r²SCAN predicts that a V_O–H complex near the a-Al2O3/bixbyite In2O3(001) interface (2.4 Å into the bixbyite In2O3 from interface 1) (remark: one site in one model; the passivant doesn't stay bonded at the defect; its depth differs with its charge; the same calculation in HSE06 missed its lab check) has an ε(+3/+1) relative to the valence band maximum of bixbyite In2O3 of 1.64 eV.